Computed values

We ran HSE06 on an oxygen interstitial in beta-Si$_{3}$N$_{4}$ (charge +1, spin 1/2, about C1 symmetry, nucleus: Si with 1 O at 1.66 Å and 3 N at 1.68 to 1.70 Å, 2.73 Å from the atom with the most spin) and found that its ∫(ρ↑ − ρ↓) dV over the atom's Voronoi cell is 0.014 electrons, its net s-electron spin within the atom's projector augmented-wave sphere is 0.004 electrons, its atomic p spin population ρ$_{p}$ (PAW sphere) is 0.008 electrons and its N$_{d}$↑ − N$_{d}$↓ in the atom's PAW sphere is 0.005 electrons.